DFT results

With a mean-field microkinetic model on rev-vdW-DF2 (worse than guessing on published processes), we obtain for thermally activated (plasma-free) ALD of NbSi2 on NbSi2(10-12) with Si termination, half-cycles in the order NbCl5, SiH4 (doses: 10 Pa for 2 s then 100 Pa for 10 s, with 5 s purges) (remark: this model missed its lab check; some by-products' volatility is assumed; whether it grows is reversed if a metal atom can join or leave the film with one halogen; saturation is unsure, as dense layers rebuild the surface; no growth of NbSi2; that may be false, as this functional puts deposition too far uphill) a net Nb growth per cycle at 100 °C of 0.0095 atoms/nm² and a net Si growth per cycle at 100 °C of 0.019 atoms/nm².